orthorhombic Cd2IrSn2 (Aea2), 1:1 superlattice / DFT (PBEsol) / density: 9.475 g/cm^3 / average nearest-neighbor distance: 2.720 Å / unit-cell parameter a: 6.290 Å / cell length b: 6.266 Å / c: 11.64 Å / mean interatomic distance between tin and its 9 nearest neighbouring atoms: 3.066 Å
orthorhombic MoPd2Pt2W (Pmm2), 2:2 superlattice / DFT (r2SCAN) / density: 16.26 g/cm^3 / average nearest-neighbor distance: 2.727 Å / unit-cell parameter a: 2.766 Å / cell length b: 3.948 Å / c: 16.51 Å / mean interatomic distance between molybdenum and its 12 nearest neighbouring atoms: 2.768 Å
tetragonal AgCuS4Sc2 (I-4), 1:1 superlattice / hybrid DFT (HSE06) / density: 3.557 g/cm^3 / average nearest-neighbor distance: 2.409 Å / unit-cell parameter a: 5.598 Å / c: 11.61 Å / mean interatomic distance between copper and its 4 nearest neighbouring atoms: 2.361 Å / mean interatomic distance between silver and its 4 nearest neighbouring atoms: 2.564 Å
MgCdTeSe (P4mm), 4 + 4 superlattice / DFT (r2SCAN) / density: 5.747 g/cm^3 / average nearest-neighbor distance: 2.795 Å / unit-cell parameter a: 4.118 Å / c: 23.40 Å / mean interatomic distance between tellurium and its 6 nearest neighbouring atoms: 2.984 Å / mean interatomic distance between selenium and its 6 nearest neighbouring atoms: 2.853 Å
Sc4BC (P-4m2), 2 + 2 superlattice / DFT (r2SCAN) / density: 2.951 g/cm^3 / average nearest-neighbor distance: 2.329 Å / unit-cell parameter a: 6.788 Å / c: 9.900 Å / mean interatomic distance between carbon and its 6 nearest neighbouring atoms: 2.302 Å / mean interatomic distance between boron and its 6 nearest neighbouring atoms: 2.389 Å
cubic BaNbO6RuSr (F-43m), 1:1 superlattice / DFT (r2SCAN) / density: 6.584 g/cm^3 / average nearest-neighbor distance: 2.163 Å / unit-cell parameter a: 8.039 Å / mean interatomic distance between strontium and its 12 nearest neighbouring atoms: 2.842 Å / mean interatomic distance between barium and its 12 nearest neighbouring atoms: 2.842 Å
tetragonal PbSnTe2 (P4/nmm), 2:2 superlattice / hybrid DFT (HSE06) / density: 7.221 g/cm^3 / average nearest-neighbor distance: 3.182 Å / unit-cell parameter a: 4.551 Å / c: 12.91 Å / mean interatomic distance between lead and its 6 nearest neighbouring atoms: 3.236 Å / mean interatomic distance between tin and its 6 nearest neighbouring atoms: 3.206 Å
TiWCoAg (Pm) / DFT (PBEsol) / density: 11.31 g/cm^3 / average nearest-neighbor distance: 2.565 Å / unit-cell parameter a: 5.893 Å / cell length b: 3.096 Å / c: 6.415 Å / angle between the a and c axes of the conventional cell: 90.27 deg